Calculated properties

crystal & symmetry & case & method & remark & specific surface energy [J/m^2] \\
\hline
IrAg2CuAl4 intermetallic & #156 & (11-20) slab, 6.3-Å-thick slab & r²SCAN+SOC & doubtful: it includes the strain energy of another functional's geometry & 1.4 \\
TaCu & P4/nmm & (100) surface, 11.1 Å film & DFT-HSE06 & doubtful: it includes the strain energy of another functional's geometry & 2.4 \\
AgCu & P4/mmm & (110) surface, 6.1 Å film & r²SCAN+D4 & - & 1.5 \\
Hf2ZrNi intermetallic & #123 & (110) slab, 11.2-Å-thick slab & DFT (LDA) & doubtful: it includes the strain energy of another functional's geometry & 1.9 \\
RuIrNi2Al4 intermetallic & #166 & (11-20) slab, 6.2-Å-thick slab & DFT-HSE06 & doubtful: it includes the strain energy of another functional's geometry & 1.9 \\
CaMgGa2Al intermetallic & #119 & (100) slab, 10.6-Å-thick slab & PET-OMat-S (machine-learned potential) & - & 0.8 \\
CrRu2 & C2/m & (001) surface, 6.0 Å film & r²SCAN+SOC & doubtful: it includes the strain energy of another functional's geometry & 2.7 \\
YbCdSn intermetallic & #189 & (10-10) slab, 12.9-Å-thick slab & DFT-PBEsol & - & 1.0 \\
Zr2AuAl2 intermetallic & #127 & (100) slab, 16.4-Å-thick slab & HISS+SOC & doubtful: it includes the strain energy of another functional's geometry & 2.1 \\
ordered In0.5Al0.5Sb(100) slab & #115 & 15.7-Å-thick slab & PBEsol+D3 & doubtful: it includes the strain energy of another functional's geometry & 0.7 \\
HfRhPtIn intermetallic & #119 & (100) slab, 8.4-Å-thick slab & DFT-r2SCAN & - & 1.7 \\
In3GaAlSb5 (indium gallium aluminum antimonide) & #44 & (100) slab, 4.5-Å-thick slab & r²SCAN+SOC & doubtful: it includes the strain energy of another functional's geometry & 0.4 \\
FeCo3 intermetallic & #164 & (10-10) slab, 6.4-Å-thick slab & SevenNet-l3i5 (machine-learned potential) & - & 2.2 \\
Ir2Pt intermetallic & #164 & (0001) slab, 6.7-Å-thick slab & PET-OMAD-S (machine-learned potential) & - & 2.8 \\
WAl intermetallic & #227 & (110) slab, 8.8-Å-thick slab & r²SCAN+rVV10 & doubtful: it includes the strain energy of another functional's geometry & 2.6 \\
NaCdSbS3 & C2/c & (001) surface, 16.5 Å film & SevenNet-l3i5 (machine-learned potential) & - & 0.1 \\